Calculated properties

Task: estimate the GGA-PBEsol result for Pb substituting for In in Mg2AgInTe4 (I-42m) (1 in 5) (remark: doubtful: the moment doesn't fit the electron count, so bands are partly filled on this k-mesh).
Answer: total spin moment per cell 0.843 μB and maximum atom-resolved spin moment 0.090 μB

Q: What does HSE give for Br₂Cl₂MgRb₂ (I4/mmm)?
A: The formation enthalpy is -1.97 eV/atom.

Q: What does HSE give for a neutral As vacancy (next to 4 In) in In3AlP2As2 (P3m1) (32-atom cell, from the pure elements) (remark: doubtful: it includes the strain energy of another functional's geometry)?
A: The E_form is 2.53 eV.

Q: What does DFT-LDA give for Ni₃Sn₂ (101̄1) (R3̄m) (8.8 Å film)?
A: The vacuum work function is 4.61 eV.

Q: What does PET-OMat-S (machine-learned potential) give for Nb6IrAu (Pm-3)?
A: The arithmetic mean of the Voigt and Reuss shear moduli is 69.06 GPa, the aggregate Young's modulus Y (VRH) is 185.1 GPa, the elastic tensor component C11 is 336.9 GPa, the elastic tensor component C12 is 120.2 GPa, the elastic tensor component C44 is 50.67 GPa and the highest Γ-point phonon frequency of the simulation cell is 283.6 cm^-1.

Task: estimate the HISS result for Al₆Ir₅Rh (0 1 0) (Cmmm) (6.3 Å film) (remark: doubtful).
Answer: N(E) within ~0.2 eV of EF 0.312 states/eV per atom

Task: estimate the vdW-DF2 result for a neutral Te-on-Ti antisite defect in Se₃TeTiZr (P3m1) (54-atom cell).
Answer: N(E) within ~0.4 eV of EF 0.304 states/eV per atom

Task: estimate the SG4 result for the (100) surface of ZrNi2Al5 (I4/mmm) (10.0 Å film).
Answer: N(E) within ~0.2 eV of EF 0.444 states/eV per atom